First-principles data

We ran B1WC on rhombohedral Sc$_{5}$CuSe$_{6}$S$_{2}$ in R3m (remark: doubtful: it includes the strain energy of another functional's geometry) and found that its alloy formation enthalpy from the F-43m parent compounds Sc$_{5}$CuS$_{8}$ and Sc$_{5}$CuSe$_{8}$ is 2.901 meV/atom. When monoclinic Sc$_{5}$CuSe$_{5}$S$_{3}$ in Cm is calculated with mBEEF (remark: doubtful: it includes the strain energy of another functional's geometry), the alloy formation enthalpy from the F-43m parent compounds Sc$_{5}$CuS$_{8}$ and Sc$_{5}$CuSe$_{8}$ is 2.147 meV/atom.